Relaxed structures from a DFT study of the aqueous cleavage of the Ge-Ge bond of GeH(GeH3)2-GeH3 (a cluster model of germanium) by water (helped by NH3); 3 further explicit waters

They can include metastable forms and fragments. Learned potentials proposed many of the starting structures.

The reactants' complex (4 Ge, 21 H, 1 N and 4 O atoms, singlet), relaxed in B3LYP-D4 in a continuum of water:
30
pbc="F F F"
Ge -2.605 1.26 -0.774
Ge -2.063 -1.117 -0.754
Ge -2.41 -2.073 1.464
Ge 0.192 -1.524 -1.582
O 0.267 0.636 2.091
N 1.11 2.211 -2.096
O 2.051 1.857 0.42
O 1.391 -1.855 2.105
O 3.599 -0.436 0.979
H -1.797 2.012 0.304
H -2.267 1.895 -2.142
H -4.106 1.491 -0.494
H -3.041 -1.829 -1.723
H -2.044 -1.068 2.575
H -3.893 -2.466 1.652
H -1.553 -3.341 1.66
H 0.288 -1.156 -3.079
H 0.558 -3.017 -1.432
H 1.233 -0.694 -0.817
H 1.328 1.398 -2.677
H 0.861 1.127 1.469
H 1.492 3.028 -2.578
H -0.61 0.666 1.681
H 0.092 2.312 -2.11
H 1.709 2.015 -0.524
H 2.381 2.713 0.73
H 0.925 -2.41 1.461
H 0.896 -0.998 2.104
H 2.9 -1.019 1.345
H 3.114 0.384 0.742

The products' complex (4 Ge, 21 H, 1 N and 4 O atoms, singlet), relaxed in B3LYP-D4 in a continuum of water:
30
pbc="F F F"
Ge 1.605 -2.018 0.782
Ge -0.663 -1.409 0.121
Ge -1.52 -2.711 -1.761
Ge 0.269 1.733 3.179
O -0.605 0.35 -0.408
N -2.697 1.775 0.519
O 2.694 0.233 -2.5
O 1.811 1.514 -0.244
O -0.082 0.504 -3.126
H 2.523 -2.07 -0.455
H 1.584 -3.421 1.425
H 2.191 -1.016 1.794
H -1.645 -1.446 1.316
H -1.976 -4.104 -1.276
H -2.726 -1.996 -2.406
H -0.431 -2.905 -2.834
H -0.462 0.407 2.92
H 0.045 2.166 4.64
H -0.276 2.82 2.238
H 1.776 1.547 2.931
H -1.403 0.881 -0.063
H -3.561 1.641 -0.011
H 2.475 0.672 -1.64
H -2.905 1.534 1.491
H 0.889 0.384 -3.063
H 2.839 -0.697 -2.265
H 2.205 1.264 0.606
H 0.9 1.114 -0.23
H -2.492 2.777 0.503
H -0.364 0.476 -2.182

An intermediate (4 Ge, 21 H, 1 N and 4 O atoms, singlet), relaxed in B3LYP-D4 in a continuum of water:
30
pbc="F F F"
Ge 1.209 1.838 -3.04
Ge 2.025 1.319 -0.798
Ge 3.718 -0.436 -0.688
Ge -0.772 -2.032 -1.132
O 0.569 0.719 0.175
N -3.176 -0.154 1.076
O -1.401 -1.851 2.462
O -1.688 2.161 0.486
O 0.768 -0.169 2.721
H 0.969 0.535 -3.827
H -0.119 2.617 -2.952
H 2.24 2.694 -3.804
H 2.425 2.581 -0.005
H 3.853 -0.952 0.759
H 3.314 -1.612 -1.598
H 5.086 0.104 -1.155
H -2.351 -1.959 -1.408
H -0.91 -3.191 -0.024
H -0.47 -3.044 -2.331
H 0.194 -0.105 -0.258
H -3.387 -0.62 0.186
H -2.554 -0.781 1.645
H -2.677 0.75 0.882
H -4.05 0.028 1.579
H -0.611 -1.271 2.601
H -1.154 -2.421 1.71
H -0.81 1.709 0.371
H -1.572 2.752 1.245
H 0.751 0.219 1.807
H 0.579 0.574 3.314
